{"compound": "Fe9F31", "space_group": "R3, #146", "method": "r2SCAN+U", "crystal density [g/cm3]": 3.41, "energy above the convex hull of competing phases [meV per atom]": 44}
{"compound": "wurtzite MgTe (11-20) surface", "method": "r2SCAN+rVV10", "surface energy per unit area [J/m²]": 0.4}
{"compound": "Pu5AgHg2", "space_group": "P2/m", "method": "r²SCAN", "volume per atom [A^3/atom]": 26}
{"compound": "LaPaB8", "space_group": "P42/mnm", "method": "GGA-PBEsol", "formation energy [eV per atom]": -0.6}
{"compound": "AlOs3Tc4", "space_group": "P2/m, #10", "method": "r²SCAN", "volume per atom [A^3/atom]": 14}
{"compound": "GaCr2NbC2 (20-23) surface", "space_group": "P6_3/mmc, #194", "method": "r²SCAN", "surface energy per unit area [J/m²]": 2.1}
{"compound": "Zn3P2O8", "space_group": "P-1, #2", "method": "r²SCAN", "formation energy [eV per atom]": -2.1, "experiment": "Zn3P2O8 (phase not stated): formation enthalpy = -2892 kJ/mol, or -2.306 eV/atom (298 K)"}
{"compound": "MoBr3", "space_group": "R-3c", "method": "HSE06+D3", "maximum on-site magnetic moment [Bohr magnetons]": 2.09, "magnetisation μ0M [T]": 0.00, "E(lowest non-FM order) − E(FM) [meV per magnetic atom]": -23}